Calculated properties

compound, space group, method, mean atomic volume [Å3/atom]
GaAgZr, P63/mmc, HSE06, 18.4